Calculated properties

Q: What does PBEsol ΔSCF on r²SCAN+rVV10 geometries give for a C atom (in C9H24HfN3; bonded to 3 H, N and Hf) of the adsorbed product of the step Hf(NEtMe)4 → Hf(NEtMe)3* + NEtMe* on bare β-Si₃N₄ (0001) surface (adsorbate coverage of 0.67 per nm²) (remark: not checked against measurements; the surface is metastable, as it has a lower form; the product may have lower forms)?
A: The C 1s binding-energy shift relative to gas-phase Hf(NEtMe)4 (C bonded to 3 H and N), averaged over 4 atoms of this kind is 1.80 eV.

Task: estimate the HISS result for a N-for-O substitution in hafnon (HfSiO₄) (total magnetic moment 1 μB for q = +4 and 2 μB for q = +3) (remark: it has rearranged away from the named sites; the same atoms are lower as another defect; one charge is never the lowest (negative U); the spin is unsure; one vibration describes it poorly; such barriers missed their lab check, and real ones can be far lower).
Answer: classical hole capture barrier at charge +3 from the configuration coordinate diagram 0.69 eV

Q: What does DD-PBE0 on HSE06 geometries give for Hg on Al's site in wurtzite AlN (space group P63mc) (charge +1, spin 1, about Cs symmetry, nucleus: Al with 4 N at 1.88 to 1.90 Å, 1.9 Å from the atom with the most spin) (remark: the isotropic part lacks core polarization)?
A: The ²⁷Al Fermi contact coupling A_iso is -9.36 MHz and the ²⁷Al anisotropic hyperfine constant b (A∥ = a + 2b) is 0.42 MHz.

Task: estimate the PBEsol on HSE06 geometries result for a Si-for-Hf substitution next to a Ti-for-Hf substitution in baddeleyite-type HfO₂ (charge +1, spin 1/2, about C1 symmetry, nucleus: O with 3 Hf at 2.07 to 2.18 Å and 1 O at 2.16 Å, 2.16 Å from the atom with the most spin) (remark: a lower, rearranged state exists).
Answer: isotropic ¹⁷O HFCC -50.4 MHz, uniaxial hyperfine constant b of the oxygen-17 nucleus (A∥ = a + 2b) -68.2 MHz, ¹⁷O nuclear quadrupole coupling e²Qq/h -5.76 MHz and spin-up minus spin-down electron count in the atom's Voronoi cell 0.431 electrons